{"formula": "CH3CCHCCH adsorbate on NiAl(100), Al-terminated", "xc": "rev-vdW-DF2", "d_min(C–Al), adsorbate C to surface Al [Å]": 1.98, "longest intra-adsorbate C-C bond length [Å]": 1.54}
{"formula": "HCO/D0_23-ZrAl3(110) (Al-terminated)", "xc": "rev-vdW-DF2", "d_min(C–Al), adsorbate C to surface Al [Å]": 1.95, "d_min(C–Zr), adsorbate C to surface Zr [Å]": 2.48, "d_min(O–Al), adsorbate O to surface Al [Å]": 1.86, "d_min(O–Zr), adsorbate O to surface Zr [Å]": 2.37, "r(C–H) within the adsorbate [Å]": 1.10, "r(C–O) within the adsorbate [Å]": 1.38}
{"formula": "CCCC(CF)O adsorbed on Al/Cu-terminated θ-CuAl2 (101) slab", "xc": "rev-vdW-DF2", "remark": "the surface itself rearranges", "d_min(C–Al), adsorbate C to surface Al [Å]": 1.96, "d_min(C–Cu), adsorbate C to surface Cu [Å]": 2.12, "d_min(O–Al), adsorbate O to surface Al [Å]": 1.84, "longest intra-adsorbate C-C bond length [Å]": 1.45, "r(C–O) within the adsorbate [Å]": 1.35, "r(C–F) within the adsorbate [Å]": 1.38}
{"formula": "CH2CHCH adsorbed on the mixed aluminum/rhodium-terminated (110) face of RhAl already covered with 4.0 Al(CH3) species per square nanometer", "case": "slab area 1.01 × 10⁻¹⁴ cm² per cell", "xc": "rev-vdW-DF2", "d_min(C–Al), adsorbate C to surface Al [Å]": 2.00, "d_min(C–Rh), adsorbate C to surface Rh [Å]": 2.19, "r(C–H) within the adsorbate [Å]": 1.10, "longest intra-adsorbate C-C bond length [Å]": 1.47}